Calculated properties

rev-vdW-DF2 predicts that the reaction SiH2N(C(CH3)(NCH3))(CH3)* → SiHN(C(CH3)(NCH3))(CH3)* + H* on Ir(111) (remark: the saddle is mainly another motion than the bond's breaking) has a transition-state Si–H bond length for the bond being broken of 1.53 Å, an imaginary frequency of the transition state (magnitude, rigid slab) of 119 cm^-1, a Q$_{ads}$^TS (Bader, net) of 0.27 e and a zero-point energy contribution to the forward activation barrier of -0.04 eV.

rev-vdW-DF2 gives CH$_{3}$C(C)CH$_{2}$* → CH$_{3}$C(C)CH* + H* on the Si-terminated TaSi$_{2}$(10$\bar{1}$2) surface (remark: this method missed its lab check; the surface itself rearranges) an activation barrier relative to the adsorbed reactant of 0.65 eV.

r2SCAN with semicore states gives an O atom (bonded to 1 In and 3 Zn at 1.93 to 2.17 Å) in a-InZnO (In:Zn = 1:3) (undefected host, quenched structure no. 2) (remark: such values missed their lab check; a learned potential made the glass; the sign means little, as η is near 1) a C_Q(¹⁷O) of -3.22 MHz.

r2SCAN gives C at the (11-21)[1-100] symmetric tilt grain boundary in hcp Ru (most stable site, one solute atom per 0.84 nm²) a shortest C–Ru interatomic distance involving the solute of 1.92 Å, a Bader charge of solute C of -0.86 e and an atomic volume of the C solute (Voronoi) of 8.5 Å3.

LDA gives polar Pca21 ZrO$_{2}$ containing 6.25 Sr atoms per 100 cation sites and 3.12 compensating vacancies per 100 O sites (dopants successively filling adjacent cation sheets normal to [001]) (no applied stress or strain, modeled with a Zr$_{30}$Sr$_{2}$O$_{62}$ cell) (remark: not checked against measurements) an ε$_{∞}$ (mean) of 5.35.

HSE06 ΔSCF gives a Si atom (bonded to 3 Si at 2.35 to 2.37 Å; 0.0 Å from the defect's centre; 0.6 Å into the Si from the interface) at a Si dangling bond (backed by three Si, a centre of the Pb family) (charge -1; 0.6 Å into the Si from the interface) in a stack of SiO$_{2}$ on (110) silicon (remark: atoms' shifts narrowly missed their lab check; one small model of the interface; the frozen core made Si's shifts 12% too large in test molecules) a Si 2p core-level shift relative to the same atom in the defect-free structure of -1.57 eV.

PBEsol on HSE06 geometries gives the point defect Sn$_{Al}$ in alpha-Al$_{2}$O$_{3}$ (charge 0, spin 1/2, about C3 symmetry, nucleus: Al with 6 O at 1.82 to 1.99 Å, 3.19 Å from the atom with the most spin, mean of 3 alike) (remark: this charge is never the stable one; the isotropic part lacks core polarization) an isotropic hyperfine parameter a for ²⁷Al of -1.43 MHz and a ²⁷Al dipolar hyperfine coupling b (A$_{∥}$ = a$_{iso}$ + 2b) of 0.43 MHz.

transition-state theory with Eckart tunneling on PBE0-D3(BJ)//ωB97X-D3(BJ) gives the gas-phase oxidative addition Ir(acac)(CO)2 + SiH2Cl2 → Ir(SiH2Cl)(acac)Cl(CO)2 (acac: acetylacetonate) (remark: the same calculation in ωB97M-V missed its lab check on rates; part of the path wasn't followed, so the barrier may be higher; may be far slower at low pressure) a log₁₀ of the second-order rate constant (cm³ molecule⁻¹ s⁻¹) in the infinite-pressure limit at 100 °C of -26.4, a log₁₀ of the second-order rate constant (cm³ molecule⁻¹ s⁻¹) in the infinite-pressure limit at 200 °C of -24.1, a log₁₀ of the second-order rate constant (cm³ molecule⁻¹ s⁻¹) in the infinite-pressure limit at 300 °C of -22.5 and a log₁₀ of the second-order rate constant (cm³ molecule⁻¹ s⁻¹) in the infinite-pressure limit at 400 °C of -21.4.

HSE06 ΔSCF on r2SCAN geometries predicts that a nearest-neighbor Cu$_{Zn}$–In$_{Zn}$ pair in OZn (charge 0, atom: In with 4 O at 2.03 to 2.12 Å, part of the defect) (remark: such values missed their lab check, which had only other elements) has an In 3d BE shift referenced to the indium-on-zinc defect with charge +1 of -0.66 eV.

ωB97M-V/C-PCM//B3LYP-D4 predicts that the aqueous cleavage of the Si-N bond of Si(SiH3)2(NH2)-NHSiH3 (a cluster model of silicon-rich nitride) by acid hydrolysis with H3O⁺ (3 added explicit waters, c(etchant) = 1 mol/L, along the associative path) (remark: this method missed its lab check; ωB97M-V's Si-N barriers are far below those from measured etch rates) has a ΔG‡ at 25 °C (maximum rise in G from the reactants or any prior minimum) of 38.7 kJ/mol and a log10 of the Eyring rate constant per bond (s⁻¹) at 25 °C and 1 M etchant of 6.0.

B2GP-PLYP-D3(BJ)//ωB97X-D3(BJ) gives gaseous GeOBr2 (name: dibromooxogermanium) (remark: not checked against measurements) an adiabatic ionization energy of 10.13 eV, a VEA of 1.25 eV, an AEA of 2.55 eV and an anion VDE of 3.56 eV.

ωB97M-V//ωB97X-D3(BJ) predicts that gaseous FeF(CO) (name: carbonylfluoroiron) (remark: not checked against measurements; not a one-electron transition, so may not be a spectrum's first strong band) has a vertical ionization energy of 8.69 eV.

r2SCAN predicts that an O atom (bonded to 1 In and 3 Zn; 2.60 Å from the defect) at an O vacancy holding one H (charge -1; as H on metal; the missing O was bonded to 2 In and 2 Zn; nearest metals Zn at 1.6 Å, Zn at 2.2 Å, In at 2.3 Å, In at 2.6 Å and Zn at 3.1 Å) in InGaZnO$_{4}$ in the amorphous state (remark: such values missed their lab check; a learned potential made the glass; it may ionize in a larger cell; metals trap two of the electrons, and in HSE06 such forms are almost never as stable as charge +1; includes a lasting rearrangement of the glass) has a C_Q(¹⁷O) of 1.50 MHz and a η (EFG) of 0.54.

rev-vdW-DF2 with HSE06 band edges predicts that the point defect Fe$_{i}$ in B20 RuSi (atoms exchanged with reservoirs of the pure elements) (remark: an unsure finite-size correction; a lower state may be missing; not checked against measurements) has a formation energy (E$_{F}$ = E$_{g}$/2) of 3.76 eV and a preferred defect charge q with the electron chemical potential at mid-gap of 0.00 e.

transition-state theory with Eckart tunneling on PW6B95-D3(BJ)//ωB97X-D3(BJ) gives the gas-phase ligand exchange Ir(acac)(CO)2 + SiH(CH3)3 → IrH(CO)2 + Si(CH3)3(OC(CH3)(CHC(CH3)(O))) (acac: acetylacetonate) (remark: not checked against measurements) a log₁₀ of the second-order rate constant (cm³ molecule⁻¹ s⁻¹) in the infinite-pressure limit at 100 °C of -30.3, a log₁₀ of the second-order rate constant (cm³ molecule⁻¹ s⁻¹) in the infinite-pressure limit at 200 °C of -27.1, a log₁₀ of the second-order rate constant (cm³ molecule⁻¹ s⁻¹) in the infinite-pressure limit at 300 °C of -25.1 and a log₁₀ of the second-order rate constant (cm³ molecule⁻¹ s⁻¹) in the infinite-pressure limit at 400 °C of -23.6.

PBE0-D3(BJ) predicts that the gas-phase reaction BiFCl2 → BiCl2 + F (remark: not checked against measurements) has a ΔH$_{diss}$(298 K) of the bond of 391.9 kJ/mol and an entropy change of the reaction at 298 K and 1 bar of 130 J/(mol K).

r2SCAN+rVV10 predicts that Zr-doped tetragonal HfO$_{2}$ (P42/nmc, 25% cation substitution) with dopants sequentially filling adjacent cation planes perpendicular to the a axis of the polar phase (no applied stress or strain, modeled with a Hf$_{24}$Zr$_{8}$O$_{64}$ cell) has a Z*(Zr), mean of 5.38 e, a Z*(Hf), mean of 5.30 e and a Z*(O), mean of -2.66 e.

ωB97X-D3(BJ) predicts that the gas-phase formation of RhH(CO)$_{2}$ and BH$_{2}$CH$_{2}$CHCH$_{2}$ from Rh(CH$_{2}$CHCH$_{2}$)(CO)$_{2}$ and BH$_{3}$ via ligand exchange has a singlet TS entropy with respect to the isolated reactants (step 1 of 2, 298 K, 1 bar) of -140.4 J/(mol K) and a change in zero-point energy from the free reactants to the transition state of step 1 of 2 on the singlet surface of 7.4 kJ/mol.

r2SCAN+rVV10 predicts that Hf$_{0.5}$Zr$_{0.5}$O$_{2}$ in the monoclinic P21/c phase with cation-site fractions of 3.12% Gd and 3.12% Sc and a compensating O-site vacancy fraction of 1.56% (zero stress, one Hf$_{15}$Zr$_{15}$GdScO$_{63}$ special quasirandom structure (SQS)) has a density of 7.833 g/cm^3 and an effective polar vibrational mode frequency of 345 cm^-1.

HSE06 on r2SCAN geometries gives the As vacancy at the As core of the 90° Shockley partial in GaAs (F-43m) (Burgers vector 1/6⟨112⟩, line along ⟨110⟩, glide plane (111), core structure: glide set, with the double-period reconstruction, one defect per 16.0 Å of line) (remark: not checked against measurements; includes the potential of a charged line, which depends on the cell; a neighbour fills the vacancy at the core or in the bulk) a charge transition level ε(-1/-3) at the dislocation core, relative to the bulk VBM of 0.84 eV.

rev-vdW-DF2 gives SiH$_{3}$N(CH$_{3}$)$_{2}$ adsorbed on the Si-terminated HfSi(210) surface (b < c < a) a change in zero-point vibrational energy (ZPVE) upon adsorption of 0.04 eV, a net charge of the adsorbed species by Bader analysis of -0.59 e, a work-function difference between the surface with and without the adsorbate, one adsorbate per 1.07 nm² of -0.33 eV and a highest harmonic vibrational frequency of the adsorbate of 3023 cm^-1.

optB88-vdW//r2SCAN+rVV10 predicts that the reaction HfCp2Cl2 → Hf(C5H5)Cl2* + C5H5* (HfCp2Cl2 = dichlorobis(cyclopentadienyl)hafnium) on bare Cu(111) (0.88 nm² cell) (remark: not checked against measurements) has a ΔE$_{r}$ for forming the adsorbed products from the non-interacting reactants of -0.70 eV.

PBE0-D3(BJ)/SMD//B3LYP-D4 gives the aqueous cleavage of the Si-As bond of SiH2(OH)-AsH2 (a cluster model of arsenic-doped silicon) by OH⁻ (3 added explicit waters, c(etchant) = 1 mol/L, along the associative path) (remark: this method missed its lab check) a ΔG of the reactant complex vs. separated reactants (25 °C) of -13.5 kJ/mol, a G$_{rel}$ of the Si–O bond-forming, H-transfer transition state TS1 (25 °C, zero at separated reactants) of 43.6 kJ/mol, a free-energy difference at 25 °C (first intermediate, an adduct, minus separated reactants) of 3.2 kJ/mol, a Gibbs energy of the 2nd intermediate with respect to the infinitely separated reactants at 25 °C (bond ruptured, new group attached to the centre) of -33.8 kJ/mol, a G$_{rel}$ of the 3rd TS (H transfer, T = 25 °C, zero at separated reactants) of -17.2 kJ/mol and a relative Gibbs energy of the post-reaction complex (25 °C, separated reactants as zero) of -61.9 kJ/mol.

transition-state theory on optB88-vdW//r2SCAN+rVV10 gives the reaction [C6H6N]* + Mo(C6H6)2 → [C6H6N]Mo(C6H6)* + C6H6 at a full inhibitor layer of aniline (bound by aniline → C6H6N* + ½ H2; 4.5 per nm²), less one molecule per cell, on clean TiN (100) facet (A = 1.78 nm², P = 10 Pa) (remark: not checked against measurements; an unconfirmed saddle; other bonds change too; with estimated vibrations) a log10[k(250 °C)/s⁻¹] for the adsorbed precursor state reacting of -5.3.

ωB97M-V//ωB97X-D3(BJ) predicts that gaseous SeS2 (name: selenium disulfide) (remark: spin-contaminated) has a vertical ionization energy of 9.48 eV and an AEA of 2.69 eV.

r2SCAN-D4//ωB97X-D3(BJ) gives the gas-phase ion-pair formation e⁻ + ReO2Me → ReO2⁻ + CH3⁺ + e⁻ (remark: not checked against measurements) an E$_{th}$ (thermochemical, 0 K) of 11.15 eV.

RPBE predicts that the Mo vacancy on Al/Mo-terminated A15 Mo3Al(100) (ideal cut, lowest-energy termination) (remark: the same calculation in r2SCAN missed its lab check on pure metals' adatoms; a lower path may exist; this ideal face wouldn't be stable in equilibrium) has a hopping barrier in the faster of two perpendicular in-plane directions of 1.41 eV, an activation energy of diffusion, formation plus migration (along the faster of two perpendicular surface axes, stoichiometric crystal at 300 °C) of 2.36 eV, a barrier height for defect migration along the slower of two perpendicular surface axes of 2.71 eV and an activation energy of diffusion, formation plus migration (along the slower of two perpendicular surface axes, stoichiometric crystal at 300 °C) of 3.66 eV.

RPBE//rev-vdW-DF2 predicts that acac adsorbed on Rh(211) (acac: acetylacetonate) (remark: the same calculation in rev-vdW-DF2 missed its lab check) has a formation energy taking CH$_{4}$(g), H$_{2}$O(g) and H$_{2}$(g) as reference states of 5.84 eV.

scalar-relativistic r2SCAN gives the Sr–Bi pair (neutral atoms, isolated) (lowest-lying state found, classical elastic scattering, repulsive part of the interaction, Sr initially at rest, vs. Bi lab kinetic energy) (remark: not checked against measurements) a S$_{n}$ at 339 eV of 842 eV Å², a S$_{n}$ at 1016 eV of 1570 eV Å², a S$_{n}$ at 3385 eV of 2920 eV Å² and a S$_{n}$ at 10155 eV of 4780 eV Å².

PBEsol predicts that rutile TiO$_{2}$ with 2 Ti replaced by Y and 1 oxygen vacancy in a supercell of 8 formula units ((110) film strained to lattice-match MoO$_{2}$, minimum-energy configuration among those sampled, C2 space group) (remark: not checked against measurements; the rutile cell is partly reconstructed; functionals give different space groups; for one orientation of the dopants) has a lowest Γ-point optical phonon frequency (23-atom cell, no LO-TO splitting) of 65 cm^-1 and a highest zone-centre optical phonon frequency in the 23-atom cell without LO-TO splitting of 815 cm^-1.

B2GP-PLYP-D3(BJ)//ωB97X-D3(BJ) predicts that the gas-phase dissociation SnCl2(NMe3) → SnCl2 + NMe3 (remark: not checked against measurements) has a BDE(0 K) of 1.23 eV.

r2SCAN-D4//ωB97X-D3(BJ) gives the Pt(CH$_{2}$CHCH$_{2}$)Cl···SiH$_{2}$ClCH$_{2}$CHCH$_{2}$ product complex formed by gas-phase ligand exchange between Pt(CH$_{2}$CHCH$_{2}$)$_{2}$ and SiH$_{2}$Cl$_{2}$ (singlet state) (remark: not checked against measurements) an enthalpy relative to the separated reactants at 298 K of -39.4 kJ/mol.